crystal  symmetry  theory  calculated smallest direct gap [eV]
Sc2InAlO6  R3  HSE03  5.332
Al2AsSb  P3m1  GW (G₀W₀@PBE)  0.841